With HSE06 hybrid DFT, we obtain for V_O with added N near the a-Al$_{2}$O$_{3}$/a-In$_{3}$GaZn$_{2}$O$_{8}$ interface (6.7 Å into the a-In$_{3}$GaZn$_{2}$O$_{8}$ from interface 2) (remark: one site in one model; the glass itself may hold the carrier; includes a wider rearrangement of the stack; an unsure charge correction; this method missed its lab check) a thermodynamic transition level ε(+4/+2) relative to the valence band maximum of amorphous In$_{3}$GaZn$_{2}$O$_{8}$ of 1.63 eV and a thermodynamic transition level ε(+4/+1) relative to the valence band maximum of amorphous In$_{3}$GaZn$_{2}$O$_{8}$ of 1.63 eV.
Calculations on V_O with 2 N substituting for 2 adjacent O, near the amorphous HfO$_{2}$/amorphous In$_{3}$GaZn$_{2}$O$_{8}$ interface (0.1 Å into the a-HfO$_{2}$ from interface 1) with HSE06 hybrid DFT (remark: one site in one model; the glass itself may hold the carrier; the defect moves or rebonds away from this site; includes a wider rearrangement of the stack; this method missed its lab check) yield a thermodynamic transition level ε(+3/0) relative to the valence band maximum of amorphous In$_{3}$GaZn$_{2}$O$_{8}$ of 1.76 eV.